DFT results

Q: What does LAK on r²SCAN geometries give for an O atom (bonded to 3 Ga; 3.35 Å from the defect) at interstitial H (charge +1; as a hydroxyl; nearest metals Zn at 2.5 Å, In at 2.6 Å, Ga at 2.9 Å, Zn at 2.9 Å and Zn at 3.1 Å) in InGaZnO4 (amorphous, quench rate = 3 K/ps) (remark: such values missed their lab check; a learned potential made the glass; includes a lasting rearrangement of the glass)?
A: The ¹⁷O QCC (C_Q) is 5.86 MHz.